| formula | symmetry | system | theory | remark | result | observed |
|---|---|---|---|---|---|---|
| tetragonal CrPt6Ga | P4/mmm | - | r2SCAN | - | D(E) averaged from about 0.4 eV below to about 0.4 eV above E_F 0.887 states/eV per atom; spin polarization near the Fermi level 39.26 %; largest local magnetic moment (spin contribution) 3.227 μB | - |
| ordered SnS0.25Se1.75 | - | chlorine atom occupying a selenium lattice site (Cl_{Se}) (site 7 of 7) in a sheet, site fraction 1/21 | HSE06 | doubtful | work function φ 5.12 eV | - |
| orthorhombic Ga3PAsSb | Pmn21 | tin atom occupying a gallium lattice site (Sn_{Ga}) (next to 1 As, 2 P and 1 Sb), site fraction 1/12 | MS-PBEl | doubtful: it includes the strain energy of another functional's geometry | substitutional energy 1.21 eV | - |
| tetragonal ordered In0.6Ga0.4As0.4Sb0.6 | I-4m2 | (100) slab, 8.7-Å-thick slab | optB88-vdW | - | ionisation energy 4.58 eV | - |
| rhombohedral ordered Hf0.75Ti0.25S2 | R-3m | - | r2SCAN+D3(BJ) | - | ΔE_f -1.79 eV per atom | - |
| Ru2IrCo2 | R3m | Au substituting for Co (next to 6 Co and 6 Ru), 25% Au | optB86b-vdW | - | D(E) averaged from about 0.4 eV below to about 0.4 eV above E_F 1.287 states/eV per atom; spin polarization near the Fermi level -6.04 %; largest local magnetic moment (spin contribution) 1.144 μB | - |
| monoclinic Sc4FeGa | C2/c | (110) slab, 12.5-Å-thick slab | PBEsol | - | D(E) averaged from about 0.2 eV below to about 0.2 eV above E_F 1.139 states/eV per atom | - |
| monoclinic MgIrO4 | P21/c | (001) slab, 10.0-Å-thick slab | SG4 | - | D(E) averaged from about 0.2 eV below to about 0.2 eV above E_F 0.722 states/eV per atom | - |
| NbInS2 | P-6m2 | (11-20) surface, 9.8 Å film | HSE06 | - | work function φ 4.30 eV | - |
| trigonal ordered Hf0.25Zr0.75Se1.5Te0.5 | P3m1 | chlorine atom occupying a selenium lattice site (Cl_{Se}) (site 2 of 6), site fraction 1/24 | rVV10 | - | D(E) averaged from about 0.4 eV below to about 0.4 eV above E_F 0.269 states/eV per atom | - |
| Sc2CoGa | - | film with its surfaces parallel to the (110) planes, thickness: approx. 9 Å | PBEsol | not the ground state | D(E) averaged from about 0.2 eV below to about 0.2 eV above E_F 0.788 states/eV per atom; largest local magnetic moment (spin contribution) 0.000 μB | - |
| K3NaAu2Bi2 | Pm | Ag substituting for Au, 12.5% Ag | RS-DDH | - | calculated maximum gap around the Fermi energy 1.177 eV; calculated energy of the lowest unoccupied state relative to the highest occupied state 1.177 eV | - |
| orthorhombic Na2LiNb3Rh3In3 | Imm2 | - | PBEsol | - | volume 16.3 A^3/atom | - |
| orthorhombic CoNi3Si8 | Fmmm | neutral nickel vacancy (V_{Ni}) (site 1 of 2), cell size N_atoms = 24 | LDA | - | D(E) averaged from about 0.4 eV below to about 0.4 eV above E_F 0.273 states/eV per atom | - |
| monoclinic Mg2HgSe3 | Cc | silver atom occupying a mercury lattice site (Ag_{Hg}), site fraction 1/6 | TM | doubtful: it includes the strain energy of another functional's geometry | substitutional energy 1.31 eV | - |
| orthorhombic ordered K0.5Na0.5TaO3 | Amm2 | neutral oxygen vacancy (V_{O}) (2-fold site), cell size N_atoms = 40 | DD-r2SCANH | doubtful: the moment doesn't fit the electron count, so bands are partly filled on this k-mesh | calculated maximum gap around the Fermi energy 2.715 eV; calculated energy of the lowest unoccupied state relative to the highest occupied state 0.000 eV; total spin magnetic moment of the cell 1.25 μB; largest local magnetic moment (spin contribution) 0.136 μB | - |
| tetragonal Rh5Pt2 | I4/mmm | (100) slab, 5.4-Å-thick slab | PET-OMat-S (machine-learned potential) | doubtful: the cells may differ in a second way, such as a distortion that only some of them made, so their differences needn't come from the stated change | γ_surf 2.10 J m-2 | - |
| rhombohedral Ta2RuCoSi2 | R-3m | (11-20) slab, 3.9-Å-thick slab | HISS+SOC | - | work function φ 4.09 eV | - |
| tetragonal HfZr2Cu | P4/mmm | (110) slab, 11.1-Å-thick slab | HISS | - | D(E) averaged from about 0.2 eV below to about 0.2 eV above E_F 0.896 states/eV per atom | - |
| trigonal IrCo | P-3m1 | (10-10) slab, 9.2-Å-thick slab | PBEsol | - | ⟨d_NN⟩ 2.463 Å; slab thickness between the outermost nuclei 7.534 Å; separation of the closest pair of atoms 2.383 Å | - |
| rhombohedral YAgSSe | R-3m | - | HSE06 | - | ΔE_f -1.46 eV per atom | - |
| rhombohedral Sc2S3 | R-3c | (10-10) slab, 7.4-Å-thick slab | r2SCAN | - | γ_surf 0.58 J m-2 | - |
| rhombohedral Ca3Co2O6 | R-3c | magnesium atom occupying a cobalt lattice site (Mg_{Co}) (site 1 of 2), site fraction 1/8 | r2SCAN+rVV10 | - | substitutional energy -3.31 eV | - |
| MgV5Ru6 | Immm | (001) surface, 6.3 Å film | r2SCAN+rVV10 | - | D(E) averaged from about 0.2 eV below to about 0.2 eV above E_F 1.041 states/eV per atom | - |
| cubic Rb2ZrBr6 | Fm-3m | (111) slab, 18.4-Å-thick slab | LDA | doubtful: it includes the strain energy of another functional's geometry | γ_surf 0.09 J m-2 | - |
| pyrite-type FeTe2 | Pa-3 | - | HSE06 | - | calculated E_g 0.92 eV | FeTe2 (marcasite, Pnnm): band gap = 0.92 eV (polycrystal, thermal gap, from data above 600 K) |
| Pt4Se3S | P-1 | - | HSE06 | - | average distance between Se and its 4 nearest neighbours 2.445 Å | - |
| monoclinic Li2TaO3 | C2/m | neutral tantalum vacancy (V_{Ta}), cell size N_atoms = 36 | HSE06 | - | calculated maximum gap around the Fermi energy 4.803 eV; calculated energy of the lowest unoccupied state relative to the highest occupied state 0.000 eV | - |
| trigonal TaNb4VC3 | P3m1 | germanium atom occupying a carbon lattice site (Ge_{C}) (next to 3 Nb and 3 V), site fraction 1/12 | r2SCAN | doubtful: a label or description may not fit the structure that was computed | avg. dopant–NN distance (6 neighbors) 2.504 Å | - |
| InMnVF6 | P312 | (11-20) surface, 5.5 Å film | PBEsol | - | ionisation energy 4.20 eV | - |
| trigonal PdAuCuSn2 | P3m1 | (11-20) slab, 4.4-Å-thick slab | PBEsol | doubtful | D(E) averaged from about 0.2 eV below to about 0.2 eV above E_F 0.466 states/eV per atom | - |
| rhombohedral Pb3Sn2Se5 | R-3m | (11-20) slab, 8.5-Å-thick slab | PET-OMAD-S (machine-learned potential) | - | γ_surf 0.31 J m-2 | - |